DFT results

At the r²SCAN level, the (110) face of Mg$_{2}$Ir$_{6}$B (space group #225) shows a work function φ of 4.71 eV.
According to HSE06, HgZn$_{3}$Se$_{4}$ (space group #121) has a computed bandgap energy of 1.58 eV.
According to r²SCAN, the (02-1) surface of Ba4Bi2O9 (space group P-1) has a γ$_{surf}$ of 0.61 J m⁻².
At the SCAN level, MgAl$_{2}$O$_{4}$ spinel shows a magnetic moment of 0.00 μB per atom.
At the HSE06 level, PuBr$_{2}$Cl$_{2}$ (space group #65) shows a computed bandgap energy of 2.17 eV.
At the r2SCAN+U level, Li5Ni3Mn2O10 (space group P-1) shows an E$_{form}$ of -1.85 eV atom⁻¹.
According to r²SCAN, Pb$_{8}$Te (space group #139) has a mean atomic volume of 31.2 Å³ per atom.
According to r2SCAN+rVV10, Cu3SbTe4 (space group I-42m) has a mean atomic volume of 27.4 Å³ per atom.